According to r2SCAN molecular dynamics, the recoil ejection of S from the surface of initially bare Cu(111), then modified (added S: 6.1 per nm²) (kick along the outward normal to the S atom, which has 3 S-Cu bonds to the surface and is outermost, 0.66 nm² cell at 0 K) (remark: not checked against measurements) has an outward kinetic energy left to the S once it has escaped (estimated after a recoil of 4.769 eV) of 0.09 eV and an outward kinetic energy left to the S once it has escaped (estimated after a recoil of 6.345 eV) of 1.83 eV.